First-principles data

- α-Al2O3, Cr replacing Al, charge -1, 4 unpaired electrons: r2SCAN on-site force constant of Cr (softest direction) 15.1 eV/Å², on-site force constant of Cr (intermediate direction) 19.6 eV/Å², on-site force constant of Cr (stiffest direction) 22.2 eV/Å²